First-principles data

- BaMnAsO6 [P312], at 600 K: r2SCAN+U cubic anharmonicity of the forces at classical thermal amplitudes as a percentage of the harmonic term 24, percentage share of four-phonon interactions in the scattering of heat-conducting phonons 10, percentage of κ_lat carried by phonon coherences 17
- yttrium tantalum oxide Y3TaO7 [P-1]: r2SCAN meta-GGA position of the strongest infrared absorption band 335 cm⁻¹, maximum IR mode intensity 1094 km/mol, infrared intensity sum 12301 km/mol, maximum polar LO phonon wavenumber 764 cm⁻¹